First-principles data

Compound, Symmetry, Case, Functional, Remark, Result
a-In–Ga–Zn–O with cation ratio In:Ga:Zn = 1:1:2, -, "Zn atom (bonded to 4 O; 3.23 Å from the defect) at an O vacancy (charge +2; the missing O was bonded to 2 In and 2 Zn; nearest metals Zn at 2.3 Å, In at 2.3 Å, In at 2.3 Å, Zn at 2.8 Å and Zn at 3.2 Å)", r2SCAN, "such values missed their lab check; a learned potential made the glass; the sign means little, as η is near 1", ⁶⁷Zn C_Q 22.9 MHz; ηQ 0.99
diamond-cubic germanium, Fd-3m, "Mn at a substitutional site, at the measured lattice, charge -2, spin 5/2, about Td symmetry, nucleus: Mn with 4 Ge at 2.45 to 2.46 Å, part of the defect and with the most spin", PBEsol on HSE06 geometries, not checked against measurements, manganese-55 quadrupolar coupling constant 0.00 MHz